Crystal & Symmetry & Method & Result \\
\hline
RhAgBr$_4$ & No. 12 & r2SCAN+rVV10 shifted to the HSE06 gap & refractive index at long wavelengths 2.51; electronic permittivity 6.32; refractive index at 589 nm 3.14; birefringence at long wavelengths 0.124; birefringence at 589 nm 0.854; onset of direct absorption at 1 per μm 1.98 eV \\
SnZrCrO$_6$ & No. 102 & r2SCAN+U shifted to the HSE06 gap & refractive index at long wavelengths 2.27; electronic permittivity 5.16; refractive index at 589 nm 2.49; birefringence at long wavelengths 0.004; birefringence at 589 nm 0.052; onset of direct absorption at 1 per μm 2.34 eV \\
Rb$_2$GeO$_2$Se & No. 12 & r2SCAN+rVV10 shifted to the HSE06 gap & refractive index at long wavelengths 1.79; electronic permittivity 3.21; refractive index at 589 nm 1.83; birefringence at long wavelengths 0.194; birefringence at 589 nm 0.221; Abbe number 25 \\
BaTlTeBr & No. 166 & r2SCAN+rVV10 shifted to the HSE06 gap & refractive index at long wavelengths 2.43; electronic permittivity 5.89; refractive index at 589 nm 2.71; birefringence at long wavelengths 0.044; birefringence at 589 nm 0.024; onset of direct absorption at 1 per μm 2.46 eV \\
WZnO$_3$F$_2$ & No. 63 & r2SCAN shifted to the HSE06 gap & refractive index at long wavelengths 1.91; electronic permittivity 3.63; refractive index at 589 nm 1.95; birefringence at long wavelengths 0.083; birefringence at 589 nm 0.097; Abbe number 32 \\
Ho$_3$NTe$_3$ & No. 14 & r2SCAN+rVV10 shifted to the HSE06 gap & refractive index at long wavelengths 2.89; electronic permittivity 8.35; refractive index at 589 nm 3.45; birefringence at long wavelengths 0.163; birefringence at 589 nm 0.523; onset of direct absorption at 1 per μm 2.12 eV \\
BiSO$_4$F & No. 62 & r2SCAN shifted to the HSE06 gap & refractive index at long wavelengths 1.80; electronic permittivity 3.23; refractive index at 589 nm 1.83; birefringence at long wavelengths 0.009; birefringence at 589 nm 0.011; Abbe number 38 \\
nickel niobate (NiNb$_2$O$_6$) & No. 1 & r2SCAN+U shifted to the HSE06 gap & refractive index at long wavelengths 2.31; electronic permittivity 5.33; refractive index at 589 nm 2.40; birefringence at long wavelengths 0.271; birefringence at 589 nm 0.314; Abbe number 19 \\
NpPdBr$_6$ & No. 12 & r2SCAN+rVV10 shifted to the HSE06 gap & refractive index at long wavelengths 2.20; electronic permittivity 4.82; refractive index at 589 nm 2.44; birefringence at long wavelengths 0.065; birefringence at 589 nm 0.118; onset of direct absorption at 1 per μm 2.41 eV \\
GaLi$_3$Cs$_2$O$_4$ & No. 72 & r2SCAN shifted to the HSE06 gap & refractive index at long wavelengths 1.77; electronic permittivity 3.13; refractive index at 589 nm 1.80; birefringence at long wavelengths 0.014; birefringence at 589 nm 0.019; Abbe number 41 \\
V$_2$CaCs$_2$O$_7$ & No. 14 & r2SCAN shifted to the HSE06 gap & refractive index at long wavelengths 1.83; electronic permittivity 3.36; refractive index at 589 nm 1.87; birefringence at long wavelengths 0.096; birefringence at 589 nm 0.102; Abbe number 30 \\
Co$_5$Ba$_5$O$_{14}$ & No. 5 & r2SCAN+U shifted to the HSE06 gap & refractive index at long wavelengths 2.30; electronic permittivity 5.29; refractive index at 589 nm 2.51; birefringence at long wavelengths 0.137; birefringence at 589 nm 0.134; onset of direct absorption at 1 per μm 2.62 eV \\